Calculated properties

Within DFT-HSE06, ScTcO4 (I41md) is found to have a theoretical minimum direct band gap of 0.78 eV.